DFT results

compound	symmetry	system	theory	remark	result
amorphous SiO2 with an OH coverage of 4.1 nm⁻²	-	etch step (*O)3Si(OH) + H2O(g) + H2O(g) → (*O)2Si(OH)2 + *OH + H2O(g) (H2O breaking the Si-O back bond, with a second H2O as the proton's relay), reactant-state bonds at one Si centre: r(Si–O) = 1.59/1.61/1.64/1.65 Å, cell area = 1.45 nm²	ωB97M-V//r2SCAN+rVV10 with a CCSD(T) cluster correction	not checked against measurements; a better way to the gas may need less; one patch of a glass that a learned potential made; one site of one small amorphous model; the surface is metastable, as it has a lower form	E_des of the gaseous product 0.68 eV
the gas-phase reaction Mg(NiPr2)2 → MgH(NiPr2) + iPrN=CMe2	-	-	r2SCAN-D4//PBE0-D3(BJ)	not checked against measurements; the saddle lies below the separated products	single-step enthalpy barrier at 298 K 102.6 kJ/mol
silicon carbide	P6_3mc	single Shockley stacking fault (1SSF) (3,1) on the (0001) plane, polytype 4H, Zhdanov numbers along the outward normal of the Si face, biaxially stretched by 2% in-plane	PBEsol on r2SCAN geometries	-	fault-induced potential step ΔV (electron potential energy), crossing towards the cation face -0.004 eV
HCl/SnO2(110) (rutile, 4.7 molecules nm⁻² adsorbed on the clean surface)	-	removal of one surface atom as H2O(g), 1.29 nm² slab cell	rev-vdW-DF2//r2SCAN+rVV10	not checked against measurements; an upper bound; sensitive to the slab's thickness	lowest removal energy found among the sites, with any ligands supplied by the surface 1.62 eV
silicon	Fd-3m	tantalum interstitial at the 90° Shockley partial, Burgers vector 1/6⟨112⟩, line along ⟨110⟩, glide plane (111), core structure: glide set, with the double-period reconstruction, one defect per 15.4 Å of line	r2SCAN meta-GGA	this method missed its lab check	binding energy to the dislocation (positive = attractive) at a Fermi level 0.07 eV above the VBM 0.71 eV; binding energy to the dislocation (positive = attractive) at a Fermi level 0.59 eV above the VBM 0.80 eV
gas-phase reaction Se(OiPr)2 → Se(OH)(OiPr) + propene	-	-	transition-state theory on ωB97M(2)//PBE0-D3(BJ)	not checked against measurements	log10 k_uni (s⁻¹) in the high-pressure limit at 200 °C -12.5; log10 k_uni (s⁻¹) in the high-pressure limit at 300 °C -7.8; log10 k_uni (s⁻¹) in the high-pressure limit at 400 °C -4.6
amorphous In-Zn oxide (In:Zn = 1:1)	-	O atom (bonded to 3 In and 1 Zn; 3.37 Å from the defect) at an O vacancy (charge 0; the missing O was bonded to 4 In; nearest metals In at 1.9 Å, In at 2.1 Å, In at 2.2 Å, In at 2.4 Å and Zn at 3.5 Å)	HSE06 on r2SCAN geometries	such values missed their lab check; a learned potential made the glass; it may ionize in a larger cell	oxygen-17 quadrupolar coupling C_Q -3.29 MHz
amorphous 4:1:1 indium-gallium-zinc oxide	-	In atom (bonded to 5 O and 1 H; to 6 O without the defect; 1.81 Å from the defect) at interstitial H (charge -1; as H on metal; nearest metals Zn at 1.8 Å, In at 1.8 Å, In at 2.8 Å, Ga at 2.9 Å and In at 3.0 Å)	r2SCAN meta-GGA	such values missed their lab check, which had only other elements; a learned potential made the glass; usually not the lowest form at this charge	QCC C_Q for In-115 235 MHz; EFG asymmetry parameter η 0.12
zinc-blende GaP	F-43m	Ti on Ga's site, charge +1, no free-carrier scattering, 1e20 defects/cm³	r2SCAN + T-matrix and Boltzmann transport	this method missed its lab check on dopants that give free carriers	avg. phonon-defect scattering rate (ΔM only, f = 0.5 THz) 0.00089 ns⁻¹; avg. phonon-defect scattering rate (ΔM only, f = 1 THz) 0.016 ns⁻¹; avg. phonon-defect scattering rate (ΔM only, f = 1.5 THz) 0.093 ns⁻¹; avg. phonon-defect scattering rate (ΔM only, f = 2 THz) 0.39 ns⁻¹; avg. phonon-defect scattering rate (ΔM only, f = 3 THz) 5.3 ns⁻¹
bare (0001) surface of α-Al2O3	-	band of the antisymmetric Al-O stretch of O bonded to three Al and Hf (mixed with the skeletal bend at Al bonded to six O; one mode per cell) at the reacting site after the step HfCl4 → HfCl3* + Cl*, 1.4 nm² per periodic cell	rev-vdW-DF2	the product may have lower forms	mean internuclear distance r of the bonds taking part in the stretch 1.798 angstrom
AuCu3-type YSn3	-	-	LAK	not checked against measurements	ρλ at constant λ 8.96 ×10⁻¹⁶ Ω m²
a-Si3N4 with 4.3 NH2/nm² and 4.3 NH/nm²	-	reaction N-H* + SiH3Me → N-SiH2Me* + H2 (SiH3Me = methylsilane), cell footprint 1.16 nm², gas pressure set to 10 Pa	transition-state theory on HSE06-D3(BJ)//r2SCAN+rVV10	r2SCAN+rVV10 missed its lab check on sticking probabilities; its edge-sharing tetrahedra may be unusually reactive; one patch of a glass that a learned potential made; the slab has a lower form	Arrhenius parameter E_a for the rate constant from the adsorbed state at 250 °C 1.29 eV; lg(k/s⁻¹) for the reaction starting from the adsorbed state, 250 °C -1.8; decadic logarithm of the reverse reaction rate constant, k in s⁻¹, at 250 °C -8.1; decadic logarithm of the reaction probability per incident molecule at 250 °C -13.7
SiGe (F-43m) with Al on 6.25% of the Si sites (1.5×10²¹ cm⁻³)	-	ordered alloy, periodic array of neutral dopants, at the undoped r2SCAN lattice, no spin-orbit coupling	r2SCAN meta-GGA	not checked against measurements	number of free holes per dopant atom 1
wurtzite AlN with B on 16.7% of the cation sites	-	(0001) film at +2% biaxial strain, one quasi-random Al40B8N48 cell, lowest unconstrained path found for polarization reversal in 48 formula units	r2SCAN+rVV10	not checked against measurements	energy barrier for polarization reversal 75.6 meV per formula unit
amorphous HfO2 with 6.7 OH/nm²	-	reaction HfCp(NMe2)3 → Hf(C5H5)(NMe2)2* + NMe2* (HfCp(NMe2)3 = (cyclopentadienyl)tris(dimethylamido)hafnium), cell footprint 1.19 nm², gas pressure set to 10 Pa	transition-state theory on HSE06-D3(BJ)//r2SCAN+rVV10	r2SCAN+rVV10 missed its lab check on sticking probabilities; a higher saddle may lie on the way; includes a rearrangement of the surface; no saddle was found; one patch of a glass that a learned potential made; the path is probably at a poor site; the product can fall back, so it assumes a further step that takes 1 s; with estimated vibrations	log10(net TOF / s⁻¹) at 150 °C, without competing reactions -1.4; log10(net TOF / s⁻¹) at 250 °C, without competing reactions -4.4; log10(net TOF / s⁻¹) at 350 °C, without competing reactions -7.0; log10(net TOF / s⁻¹) at 450 °C, without competing reactions -8.8
amorphous 1:3:6 indium-gallium-zinc oxide	-	O atom (neighbours Ga at 1.88 Å (which has 4 O), Zn at 2.03 Å (3 O), Zn at 2.06 Å (4 O), Zn at 2.34 Å (5 O); 2.49 Å from the defect) at an O vacancy holding one H (charge +1; as H on metal; the missing O was bonded to 1 Ga and 3 Zn; nearest metals Zn at 1.7 Å, Zn at 1.9 Å, Zn at 2.2 Å, Ga at 2.9 Å and Zn at 2.9 Å)	LAK ΔSCF on r2SCAN geometries	not checked against measurements; a learned potential made the glass; without the cell's charged background, about 0.2 eV higher per unit of positive charge	ΔE_B(O 1s) with respect to the pristine-film O average 0.41 eV
low-density non-crystalline InGaZnO4 (mass density 5.24 g/cm³)	-	O atom (bonded to 1 In, 1 Ga and 1 Zn; 2.77 Å from the defect) at an O vacancy holding one H (charge +1; as H on metal; the missing O was bonded to 2 Ga and 2 Zn; nearest metals Ga at 1.8 Å, Ga at 1.9 Å, Zn at 2.6 Å, Zn at 3.3 Å and Zn at 3.6 Å)	LAK on r2SCAN geometries	such values missed their lab check; a learned potential made the glass	oxygen-17 quadrupolar coupling C_Q 4.31 MHz
bare AlN(10-10)	-	band of the Si-N stretch of N bonded to three Al and Si (mixed with the skeletal bend at Al bonded to four N; one mode per cell) at the reacting site after the step SiMe3(NMe2) → SiMe3* + NMe2*, 0.9 nm² per periodic cell	rev-vdW-DF2	the product may have lower forms	harmonic frequency ω 771 cm⁻¹
amorphous In-Ga-Zn oxide (In:Ga:Zn = 1:1:2)	-	Zn atom (bonded to 4 O; 3.78 Å from the defect) at an O vacancy holding one H (charge -1; as H on metal; the missing O was bonded to 1 In, 1 Ga and 2 Zn; nearest metals In at 1.7 Å, In at 2.1 Å, Zn at 2.2 Å, Ga at 2.7 Å and Zn at 3.2 Å)	LAK on r2SCAN geometries	such values missed their lab check; a learned potential made the glass; metals trap two of the electrons, and in HSE06 such forms are almost never as stable as charge +1; includes a lasting rearrangement of the glass	C_Q(⁶⁷Zn) -24.5 MHz
adsorbate-free Ge(100) with p(2×2) dimer buckling	-	SiCl4 adsorbed, in-plane cell area 1.28 nm²	transition-state theory on optB88-vdW//r2SCAN+rVV10	not checked against measurements	k_B T² d ln k_des/dT for molecular desorption at 250 °C 0.41 eV; log10 of the rate coefficient for molecular desorption in s⁻¹ at 150 °C 10.6; log10 of the rate coefficient for molecular desorption in s⁻¹ at 250 °C 11.6; log10 of the rate coefficient for molecular desorption in s⁻¹ at 350 °C 12.2; log10 of the rate coefficient for molecular desorption in s⁻¹ at 450 °C 12.7
a parallel bilayer of MgCl2 on H-MoTe2 sliding from AbA BcA to AbA CaB stacking	-	sites lettered from the bottom, anions in capitals, strained to a common lattice	optB86b-vdW	not checked against measurements; sensitive to the choice of valence shells	interlayer binding energy (in AbA BcA stacking) 18.20 meV/Å²; sliding barrier (out of AbA BcA stacking) 13.46 meV per unit cell; sliding barrier per area (out of AbA BcA stacking) 1.231 meV/Å²; sliding energy barrier from AbA CaB stacking 5.80 meV per unit cell; peak interlayer shear stress (out of AbA BcA stacking) 268 MPa
ruthenium aluminide	Pm-3m	unsupported Ø 1.47 nm nanowire with [100] axial orientation, made, 38 atoms/cell, cell formula Al19Ru19, competing magnetic solution, m_max = 0.83 μ_B, Σm_i = 4.1 μ_B	RPBE on rescaled r2SCAN geometries	functionals differ widely on its moments	total energy per 38-atom cell referenced to the spin configuration whose moments reach 0.3 μB and add up to 1.57 μB 0.006 eV
BN	F-43m	interstitial Al, in the growth that favours it most, with chemical potentials relative to the elements of -0.63 eV for Al	r2SCAN with HSE06 band edges	a lower state may be missing; the guest may have taken a host atom's site; not converged with the cell's size; not checked against measurements	formation energy (charge -1, Fermi level at VBM) 18.06 eV
gas-phase reaction PCl3⁻ → PCl2⁻ + Cl	-	-	ωB97M-V//ωB97X-D3(BJ)	not checked against measurements	dissociation energy at 0 K 2.94 eV
amorphous 3:1:2 indium-gallium-zinc oxide	-	Ga atom (bonded to 5 O; 2.43 Å from the defect) at an O vacancy holding one H (charge +1; as H on metal; the missing O was bonded to 2 In and 1 Ga; nearest metals In at 2.0 Å, In at 2.4 Å, Ga at 2.4 Å, Ga at 3.2 Å and Zn at 3.5 Å)	HSE06 on r2SCAN geometries	such values missed their lab check; a learned potential made the glass	⁷¹Ga quadrupole coupling C_Q (eQV_zz/h) 20.4 MHz
elementary step WCl6* + * → WCl5* + Cl* on W(110)	-	-	harmonic transition-state theory on rev-vdW-DF2	this method missed its lab check on barriers; it probably has a faster way to split	decadic logarithm of the forward rate coefficient in s⁻¹ at 200 °C 11.3; decadic logarithm of the forward rate coefficient in s⁻¹ at 300 °C 11.6; decadic logarithm of the forward rate coefficient in s⁻¹ at 400 °C 11.7; log10(k_rev/s⁻¹) at 300 °C, per site at unit coverages -22.3; common logarithm of the reaction probability per molecule striking the surface from the gas at 300 °C 0.0
In-substituted wurtzite Al0.83Sc0.17N (16.7% cation-site substitution)	-	zero pressure, one Al32Sc8In8N48 SQS, single-domain state	r2SCAN meta-GGA	not checked against measurements	piezoelectric modulus e33 1.65 C/m2; piezoelectric modulus e31 -0.62 C/m2; piezoelectric modulus e15 -0.32 C/m2; e31,f -1.30 C/m2
zinc-blende CdS	F-43m	In on Cd's site, with the pure elements as reservoirs	r2SCAN with HSE06 band edges	not checked against measurements	defect formation enthalpy with the Fermi energy at midgap -0.44 eV; stable charge state q at midgap E_F 1 e
tetragonal (P42/nmc) HfO2 with Al on 12.5% of the cation sites and compensating vacancies on 3.12% of the O sites, with the dopants filling adjacent cation planes in turn, normal to the polar phase's b axis	-	stress-free, Hf28Al4O62 cell	DFT (PBEsol)	not checked against measurements; the tetragonal cell is distorted, and is tetragonal only on average	mean optical dielectric constant 4.94
MoBr2 adsorbed on the Si-terminated (112) surface of tetragonal MoSi2	-	-	rev-vdW-DF2	-	shortest Mo–Si bond length between adsorbate and surface 2.48 angstrom; shortest bond between an Mo atom of the adsorbate and an Mo atom of the surface 3.22 angstrom; shortest Br–Si bond length between adsorbate and surface 2.45 angstrom; d_Mo–Br of the adsorbed species 2.71 angstrom
clean TiN(100) surface	-	MoCl5 adsorbed on a full inhibitor layer of 3-hexyne (bound by hexyne → C6H9* + ½ H2; 2.8 per nm²), less one molecule per cell,, in-plane cell area 1.78 nm²	transition-state theory on rev-vdW-DF2//r2SCAN+rVV10	not checked against measurements; its electronic state is in doubt; with estimated vibrations	k_B T² d ln k_des/dT for molecular desorption at 400 °C 4.44 eV; log10 of the rate coefficient for molecular desorption in s⁻¹ at 250 °C -23.5; log10 of the rate coefficient for molecular desorption in s⁻¹ at 400 °C -13.9; log10 of the rate coefficient for molecular desorption in s⁻¹ at 550 °C -7.9
antipolar orthorhombic (Pbca) Hf0.5Zr0.5O2 with Ge on 6.25% of the cation sites	-	clamped to the polar phase's (111) plane at 0% biaxial strain, in its own lowest orientation, one quasi-random Hf15Zr15Ge2O64 cell	DFT-LDA	not checked against measurements	short lattice constant of the pseudocubic cell 4.963 angstrom; intermediate-length cell edge in the pseudocubic setting 5.012 angstrom; largest pseudocubic lattice parameter 5.188 angstrom